crystal	symmetry	case	measured	method	remark	result
Ge3O4F4	Pm, no. 6	-	-	r2SCAN+rVV10	-	net spin moment 0.0 μB per atom
Li5InTe4	I-4, no. 82	-	-	HSEsol	-	calculated minimum direct band gap 2.69 eV; ρ_calc 4.15 g/cc; E_hull (compound itself excluded from the hull) 65 meV/atom
AlCrWO6	P42nm	-	-	r2SCAN+U, quasi-harmonic to first order	-	α_V/3 (300 K, r2SCAN+U) 4.4 ×10⁻⁶ K⁻¹; average linear CTE (300–1000 K, r2SCAN+U) 5.9 ×10⁻⁶ K⁻¹; thermodynamic Grüneisen parameter at 300 K from r2SCAN with a Hubbard U correction 1.04; product of volumetric thermal expansion coefficient and isothermal bulk modulus at 300 K (r2SCAN+U) 3.00 MPa/K
TlPbAcSe6	I4cm	-	-	DFT (r2SCAN)	-	ρ_calc 6.92 g/cc; cohesive energy 3.49 eV per atom
Cu2SeS3	P2_1, no. 4	-	-	r2SCAN+rVV10	-	volume 17 A^3/atom
K2MnBi2	Ibam, no. 72	-	-	DFT (r2SCAN)	-	calculated bandgap energy 0.0 eV
NaFe5O8	R3m, no. 160	-	-	DFT (r2SCAN)	-	volume 11 A^3/atom
Rb2NiP2	Ibam	-	-	DFT (r2SCAN)	-	formation energy -0.3 eV per atom
MgPtF6	R-3, no. 148	-	-	hybrid DFT (HSE06)	-	formation energy -2.3 eV per atom
CuNiF6	P21/c	-	-	r2SCAN+U	-	ρ_calc 4.44 g/cc; E_hull (compound itself excluded from the hull) 34 meV/atom
Cd2CoO4	Fddd, no. 70	start: r²SCAN	-	spin-polarised G0W0 from r2SCAN (with PBE+U's spin-orbit coupling added)	-	E_g (r²SCAN+G₀W₀+SOC) 1.65 eV; splitting between majority- and minority-spin CBMs in r²SCAN-based G0W0 with spin-orbit interaction 0.00 eV; energy of the lowest unoccupied d level above the conduction band minimum (G0W0 on r2SCAN, with SOC) 0.00 eV
KMg(CO3)F	P-6c2, no. 188	-	-	hybrid DFT (HSE06)	-	calculated bandgap energy 6.9 eV
TbMn2Si2	I4/mmm, no. 139	-	saturation moment per atom 1.12 μB (ThCr2Si2 type, powder, 4.2 K, at 20 kOe, Faraday method)	DFT (PBE)	4f moments left out	net spin moment 0.0 μB per atom
RbCaAs	P4/nmm, no. 129	-	-	an optimally tuned hybrid (PBE-based, with a spin-orbit correction)	-	calculated lowest direct band gap minus fundamental band gap from the optimally tuned hybrid 0.14 eV
YCu4Fe3O12	Im-3, no. 204	-	-	DFT (r2SCAN)	-	net spin moment 0.4 μB per atom
ScNbN2	P63/mmc	-	-	DFT (LDA)	-	net spin moment 0.0 μB per atom